Computed values

## Ti6Fe5Rh (Cmmm)
r²SCAN results
bandwidth of spin-wave excitations: 483 meV

## AgNiNpO6 (silver nickel neptunium oxide) (P-31c)
r²SCAN results
bandwidth of spin-wave excitations: 181 meV

## V4NiRu5 intermetallic (P4/mmm)
r²SCAN results
bandwidth of spin-wave excitations: 481 meV

## Y2Co2Zn (C2/c)
r²SCAN results
bandwidth of spin-wave excitations: 431 meV
speed of the fastest magnons: 54 km/s
smallest spin wave velocity: 32 km/s

## Sc2CoSi (scandium cobalt silicide) (Amm2)
r²SCAN results
bandwidth of spin-wave excitations: 537 meV
speed of the fastest magnons: 76 km/s
smallest spin wave velocity: 29 km/s

## Zr2MnAu intermetallic (P4/mmm)
r²SCAN results
bandwidth of spin-wave excitations: 575 meV
quadratic spin-wave dispersion coefficient: 991 meV Å²
A_ex: 9.8 pJ/m

## Y12Co6Al (Im-3)
r²SCAN results
bandwidth of spin-wave excitations: 374 meV